Calculated properties

formula  system  theory  remark  shortest O-Hf bond distance [Å]  d_max(O–Hf) [Å]
bare, unpassivated amorphous HfO2  surface O atom (bonded to 2 Hf; 0.4 Å below the surface's top heavy atom; one of 2 alike)  r2SCAN+rVV10  one small patch, and a learned potential made the glass  1.94  1.99